According to DFT-HSE06, AgScV2Te4 in P2/m, no. 10 has a computed smallest valence-to-conduction band separation at the same k-point of 1.05 eV.
According to DFT-r2SCAN, Pd5Al3 in Pbam, no. 55 has a shear modulus of 53 GPa and a Young's modulus (Y) of 145 GPa.
According to DFT-HSE06, GaSbSeS2 in Cmc2_1, no. 36 has a computed smallest valence-to-conduction band separation at the same k-point of 2.19 eV.
At the DFT-r2SCAN level, NaSr2Ta3O9 in P-3c1, no. 165 shows a shear modulus of 86 GPa and a Young's modulus (Y) of 221 GPa.
At the DFT-r2SCAN level, ordered In0.875Ga0.125Se in P6_3mc, no. 186 shows a B0 of 20 GPa.
At the vdW-DF3-opt2 level, Ti4N3Cl2 in P-3m1, no. 164 shows a ρ of 4.56 g/cm^3, an energy relative to competing phases of 49 meV per atom and a density of states at the Fermi energy of 0.41 per eV per atom.
At the r2SCAN+rVV10 level, CaGeSI in P-3m1, no. 164 shows a shear modulus of 15 GPa and a Young's modulus (Y) of 38 GPa.
According to DFT-r2SCAN, the (10-13) surface of MgCu2Sn in P63/mmc has a vacuum work function of 4.04 eV.
According to r2SCAN+rVV10, Mg3P16Te3 in Pmn21 has a net magnetization of 0.00 μ_B/atom.
At the r2SCAN+rVV10 level, SnWO4 in C2/c shows a net magnetization of 0.00 μ_B/atom.
According to DFT-r2SCAN, Hf5ZrN4 in C2/m has a spectral width of the hyperbolic region of 0.00 eV, a chroma in the L*a*b* color space of 3, a lightness L* of 79, an a* (CIE 1976 L*a*b*) of 1, a yellowness (b*) of 3 and a smallest principal value of ħω_p of 2.70 eV.
According to r2SCAN, for the best-conducting or the mean polarisation, LiZrSe2 in I4_1/amd, no. 141 has a lowest plasmon energy for the electric field along the most conductive direction or averaged over directions of 1.59 eV.
According to DFT-r2SCAN, KAu2Tl in Pmma, no. 51 has a shear modulus of 10 GPa and a Young's modulus (Y) of 27 GPa.
At the DFT-r2SCAN level, sodium tetrafluoroberyllate (Na2BeF4) in Ama2, no. 40 shows a net magnetization of 0.00 μ_B/atom.
According to DFT-r2SCAN, Sr2C12HF in P3m1 has a ΔHf of -0.48 eV/atom.
According to r2SCAN+rVV10, Ga3AlAs4 in P3m1 has a ΔHf of -0.47 eV/atom.